{"formula": "Mn2Fe5Pd", "sg": "Imm2", "xc": "MACE-MPA-0 (machine-learned potential)", "remark": "not the ground state", "enthalpy of formation [eV atom⁻¹]": 0.11}
{"formula": "K2CdTiO4", "sg": "I-4", "xc": "LDA", "enthalpy of formation [eV atom⁻¹]": -2.33}
{"formula": "ordered Sn0.5Ge0.5Pb2", "sg": "P3m1", "xc": "r2SCAN", "enthalpy of formation [eV atom⁻¹]": 0.22}
{"formula": "AuHg2AlS4", "sg": "I-42m", "xc": "PET-OMat-S (machine-learned potential)", "enthalpy of formation [eV atom⁻¹]": -0.37}
{"formula": "Ag2Se3", "sg": "Immm", "xc": "HSE06", "remark": "doubtful: it includes the strain energy of another functional's geometry", "enthalpy of formation [eV atom⁻¹]": 0.12}
{"formula": "Fe5CoAl2", "sg": "Pbam", "xc": "LAK", "remark": "doubtful: it includes the strain energy of another functional's geometry", "enthalpy of formation [eV atom⁻¹]": -0.12}
{"formula": "TiFePd2", "sg": "I4/mmm", "xc": "WC", "remark": "doubtful", "enthalpy of formation [eV atom⁻¹]": -0.43}
{"formula": "ordered WGe0.5Si1.5", "sg": "Cm", "xc": "PBEsol", "enthalpy of formation [eV atom⁻¹]": -0.33}